DFT results

* tetragonal Ti2CN (I4_1/amd), interstitial hydrogen (H_i) diffusion, at the highest saddle for diffusion in three dimensions, H next to 2 C and 4 Ti and 2 N: r²SCAN partial charge on hydrogen from Bader analysis -0.14 e, volume of the H atom's Bader basin 2.6 Å3
* V_OH defect (one H inside an O vacancy) in a-In-Ga-Zn-O with In:Ga:Zn = 2:1:3, charge state 0, H bonded to Ga (1.55 Å) and Zn (1.98 Å), closest O 2.41 Å away from H: r²SCAN (remark: a learned potential made the glass) net atomic charge of H from Bader analysis -0.41 e